Calculated properties

| Formula | Case | Theory | Remark | Result |
|---|---|---|---|---|
| amorphous SiO2 with 4.1 OH per nm² | reaction C5H9O2* + H* → tBuCOOH at a full inhibitor layer of pivalic acid (bound by tBuCOOH + OH* → C5H9O2* + H2O; 2.8 per nm²), 1.45 nm² cell | transition-state theory on optB88-vdW//r2SCAN+rVV10 | r2SCAN+rVV10 missed its lab check on layers' densities and losses; an approximate top, which may be no true saddle; an unconfirmed saddle; one patch of a glass that a learned potential made; the loss may only thin the layer; the saddle covers only part of the step; the slab has a lower form; with estimated vibrations | log10 of the site-normalized net reaction rate in s⁻¹ at 150 °C, with competing channels neglected -4.5; log10 of the site-normalized net reaction rate in s⁻¹ at 250 °C, with competing channels neglected -0.1; log10 of the site-normalized net reaction rate in s⁻¹ at 350 °C, with competing channels neglected 2.8; log10 of the site-normalized net reaction rate in s⁻¹ at 450 °C, with competing channels neglected 4.8 |
| bare (0001) face of ruthenium | reaction Ru(chd)(CO)3 → Ru(chd)(CO)3* (between the inhibitors; Ru(chd)(CO)3 = tricarbonyl(1,3-cyclohexadiene)ruthenium) at a full inhibitor layer of ethanol (bound by EtOH → C2H5O* + ½ H2; 5.7 per nm²), less one molecule per cell,, lateral cell area 1.57 nm², under 10 Pa of gas | transition-state theory on r2SCAN+rVV10 | not checked against measurements; from a constrained structure, not a true saddle; other bonds change too; the top may be a constrained point on the way into the layer; with estimated vibrations | log10 of the site-normalized net reaction rate in s⁻¹ at 150 °C, with competing channels neglected -5.6; log10 of the site-normalized net reaction rate in s⁻¹ at 250 °C, with competing channels neglected -5.2; log10 of the site-normalized net reaction rate in s⁻¹ at 350 °C, with competing channels neglected -4.9 |
| amorphous Si3N4 with 4.3 NH2 and 4.3 NH per nm² | reaction Hhfac → C5HO2F6* + H* (Hhfac = hexafluoroacetylacetone (enol)), 1.16 nm² cell, gas at 10 Pa | transition-state theory on r2SCAN+rVV10 | this method missed its lab check on sticking probabilities; its edge-sharing tetrahedra may be unusually reactive; no saddle was found; one patch of a glass that a learned potential made; the product can fall back, so it assumes a further step that takes 1 s; the slab has a lower form | log10 of the site-normalized net reaction rate in s⁻¹ at 150 °C, with competing channels neglected 2.1; log10 of the site-normalized net reaction rate in s⁻¹ at 250 °C, with competing channels neglected -1.0; log10 of the site-normalized net reaction rate in s⁻¹ at 350 °C, with competing channels neglected -3.0; log10 of the site-normalized net reaction rate in s⁻¹ at 450 °C, with competing channels neglected -4.5 |
| amorphous Al2O3 with 7.2 OH per nm² | reaction O-H* + MoO2Br2 → O-MoO2Br* + HBr at a full inhibitor layer of aniline (bound by aniline + OH* → C6H6N* + H2O; 4.5 per nm²), less one molecule per cell,, 1.11 nm² cell, gas at 10 Pa | transition-state theory on optB88-vdW//r2SCAN+rVV10 | not checked against measurements; from a constrained structure, not a true saddle; one patch of a glass that a learned potential made; the products lie above the transition state; the slab has a lower form; with estimated vibrations | log10 of the site-normalized net reaction rate in s⁻¹ at 250 °C, with competing channels neglected -4.7; log10 of the site-normalized net reaction rate in s⁻¹ at 400 °C, with competing channels neglected -3.8; log10 of the site-normalized net reaction rate in s⁻¹ at 550 °C, with competing channels neglected -3.2 |